Calculations on YScGaN<sub>3</sub> (#156) (under uniaxial strain of +1% in the [1-100] direction) with PBEsol on HSE06 bands + SOC yield an isotropically averaged electron mobility μ<sub>e</sub> at 300 K of 236.4 cm²/Vs, an electron mobility μ<sub>e</sub> in the loading direction at T = 300 K of 209.4 cm²/Vs, an average μ<sub>e</sub> perpendicular to the stress direction at T = 300 K of 249.9 cm²/Vs, a μ<sub>p</sub> at 300 K (isotropic average) of 111.9 cm²/Vs, a μ<sub>p</sub> (∥ stress, 300 K) of 49.67 cm²/Vs and an average hole mobility perpendicular to the stress at 300 K of 143.0 cm²/Vs.
With HSE06, we obtain for RbInC2O6 (R-3) a compression modulus of 50 GPa.
With PET-MAD-S 1.6 (machine-learned potential), we obtain for Cd<sub>3</sub>ZnS<sub>2</sub>Te<sub>2</sub> (#156) (at 1.5 GPa) a cell volume per atom of 27.6 Å³/atom.
With r²SCAN, we obtain for HfSi<sub>3</sub>O<sub>8</sub> (#12) a mass per unit volume of 6.091 g cm⁻³, a mean distance to the closest neighbouring atom of 1.805 Å, a cell parameter a of 8.558 Å, a lattice parameter b of 5.726 Å, a lattice parameter c of 4.351 Å and a cell angle beta (conventional cell) of 92.46 °.
Calculations on Mg<sub>2</sub>ScAl<sub>3</sub>O<sub>8</sub> (#166) with HSE06 yield a calculated energy band gap of 6.36 eV.
Calculations on K<sub>2</sub>CuIrH<sub>6</sub> (#164) with r²SCAN yield a cell volume per atom of 13.8 Å³/atom.
With optB86b-vdW, we obtain for ScHfZr3 (Cm) (+2.4% biaxial strain in the (001) plane) a calculated energy band gap of 0.00 eV.
With BEEF-vdW, we obtain for ZrSn<sub>2</sub>Te<sub>6</sub> (#12) (remark: doubtful: it relaxed to a cell whose proportions differ from the given one's by over 8%) a DOS within ~0.2 eV of E<sub>F</sub> of 0.596 states/eV per atom.
Calculations on HfTeH<sub>2</sub> (#160) with PET-OMAD-S (machine-learned potential) yield a cell volume per atom of 13.3 Å³/atom.
Calculations on Sn<sub>2</sub>Ge<sub>2</sub>STe<sub>3</sub> (#160) with r²SCAN yield an electron effective mass of 0.26 m0.
With vdW-DF3-opt2, we obtain for Sc<sub>2</sub>AsPSe<sub>8</sub> (#5) a cell volume per atom of 25.0 Å³/atom.
Calculations on Hf<sub>6</sub>C<sub>2</sub>O (#162) with r²SCAN yield a cell volume per atom of 15.8 Å³/atom.